Simulation summary

gaseous InMe2(SMe), name: (methanethiolato)dimethylindium
functional: ωB97M-V//ωB97X-D3(BJ)
remark: not checked against measurements
vertical ionization energy: 8.55 eV
adiabatic ionization energy: 8.03 eV
adiabatic electron affinity: 0.54 eV
anion vertical detachment energy: 1.39 eV

gaseous Pb(OH)2, name: dihydroxolead
functional: r²SCAN-D4//ωB97X-D3(BJ)
remark: not checked against measurements
vertical ionization energy: 9.72 eV
adiabatic ionization energy: 9.27 eV
vertical electron affinity: 0.52 eV
adiabatic electron affinity: 0.78 eV
anion vertical detachment energy: 1.03 eV

gaseous Ni(NMe2), name: (dimethylamido)nickel
functional: ωB97M-V//ωB97X-D3(BJ)
remark: not checked against measurements; the double hybrid and the other functionals disagree
vertical ionization energy: 6.77 eV
adiabatic ionization energy: 6.70 eV

gaseous InMe(SMe), name: (methanethiolato)(methyl)indium
functional: PBE0-D3(BJ)//ωB97X-D3(BJ)
remark: not checked against measurements
vertical ionization energy: 7.21 eV
adiabatic ionization energy: 6.32 eV
vertical electron affinity: 1.27 eV
adiabatic electron affinity: 1.75 eV
anion vertical detachment energy: 1.99 eV

gaseous AlH, name: aluminium monohydride
functional: B2GP-PLYP-D3(BJ)//ωB97X-D3(BJ)
vertical ionization energy: 8.12 eV
adiabatic ionization energy: 8.11 eV

gaseous CH, name: methylidyne
functional: ωB97M-V//ωB97X-D3(BJ)
remark: not checked against measurements
vertical ionization energy: 10.67 eV
vertical electron affinity: 1.22 eV
anion vertical detachment energy: 1.23 eV

gaseous InMe2(nPr), name: dimethyl(propyl)indium
functional: PBE0-D3(BJ)//ωB97X-D3(BJ)
remark: not checked against measurements
vertical ionization energy: 8.35 eV
adiabatic ionization energy: 7.39 eV
adiabatic electron affinity: 0.26 eV
anion vertical detachment energy: 0.97 eV

gaseous Hf(NMe2)(OH)3, name: (dimethylamido)trihydroxohafnium
functional: r²SCAN-D4//ωB97X-D3(BJ)
remark: not checked against measurements
vertical ionization energy: 7.73 eV
adiabatic ionization energy: 7.22 eV